Simulation summary

Compound & System & Theory & Remark & Bond cleavage energy at 0 K [eV] \\
\hline
AsF$_{2}$ + Br channel of gas-phase AsF$_{2}$Br dissociation & - & r2SCAN-D4//ωB97X-D3(BJ) & not checked against measurements & 2.96 \\
cleavage of the SnF$_{2}$–OH bond in gas-phase SnF$_{2}$(OH) & - & PBE0-D3(BJ)//ωB97X-D3(BJ) & not checked against measurements & 1.59 \\
the gas-phase dissociation CMe4 → tBu + CH3 & parent molecule: neopentane & r2SCAN-D4//ωB97X-D3(BJ) & not checked against measurements & 3.22 \\
HfCl$_{3}$(OH$_{2}$) + Cl channel of gas-phase HfCl$_{4}$(OH$_{2}$) dissociation & - & B2GP-PLYP-D3(BJ)//ωB97X-D3(BJ) & not checked against measurements & 5.18 \\